Calculated properties

- Ni3Al (100) surface (space group Pmmn), 8.1 Å film: r2SCAN+rVV10 work function 5.06 eV
- AgCu2 (11-20) surface (space group P-3m1), 4.0 Å film: HSE06 hybrid DFT (remark: doubtful) work function 4.29 eV
- Sr2Cu (space group Pnma), (010) surface, 4.3 Å film: DFT (PBEsol) work function 2.58 eV
- L10 NbIr (101) surface, 11.4 Å film: MS-B86bl (remark: doubtful: the cells may differ in a second way, such as a distortion that only some of them made, so their differences needn't come from the stated change) work function 4.09 eV
- Hf2Co3Ge, thin (10-10)-oriented layer, about 9 Å thick (on the ordered crystal's own axes), with Cu for the outermost Co: r2SCAN meta-GGA work function 4.19 eV
- Hf2TiTe6 (space group C2/m), two-dimensional (2D) nanosheet, 1 layer: optB88-vdW work function 4.88 eV
- Ti2Pt3Zn (100) surface (space group C2/m), 8.2 Å film: r2SCAN+rVV10 work function 4.22 eV
- AgCu (110) surface (space group P4/mmm), 4.1 Å film: HSE06 hybrid DFT (remark: doubtful) work function 4.37 eV
- RhInBi (110) surface (space group F-43m), 16.0 Å film: HSE06 hybrid DFT work function 4.38 eV
- V3Rh2Pt (110) surface (space group P4/mmm), 5.7 Å film: HSE06 hybrid DFT work function 4.64 eV
- HfTiSi (10-10) surface (space group P-62m), 6.0 Å film: rev-vdW-DF2 work function 4.01 eV
- VCo4Al5 (101) surface (space group P4/mmm), 5.5 Å film: DFT (PBEsol) work function 4.24 eV
- LaCo2 (space group P6/mmm), (11-20) surface, 7.8 Å film: HISS (remark: doubtful) work function 3.08 eV
- Ta2NbP (space group Cmcm), (010) surface, 9.6 Å film: DFT (PBEsol) work function 4.44 eV
- Ti8Ir2Ga (110) surface (space group C2/m), 4.1 Å film: EV93 work function 3.03 eV
- Mo2C (11-20) surface (space group R-3m), 10.4 Å film: r2SCAN meta-GGA work function 4.01 eV [observed: Mo2C (phase not stated): work function = 4.74 eV]
- ε-Ti2N (110) surface (space group P4_2/mnm), 6.9 Å film: HSE06 hybrid DFT work function 3.59 eV
- HfPdCuSi2 (space group I-4m2), (100) surface, 3.8 Å film: HSE06 hybrid DFT (remark: doubtful) work function 4.19 eV
- HfTiSSe3, Ti(Hf)^0 in a sheet, 36-atom cell: DFT (PBEsol) work function 5.39 eV
- ZrCl, two-dimensional (2D) nanosheet: HSE06 hybrid DFT work function 4.41 eV
- Zr3Fe (100) surface (space group Cmcm), 4.9 Å film: r2SCAN+rVV10 work function 3.38 eV
- Sc4Ru3Co (100) surface (space group I4/mmm), 8.9 Å film: r2SCAN+rVV10 work function 4.08 eV
- VMo3 (010) surface (space group Immm), 4.4 Å film: r2SCAN+SOC work function 4.47 eV
- InGa2Sb3 (space group C2221), (110) surface, 12.0 Å film: HSE06 hybrid DFT work function 4.23 eV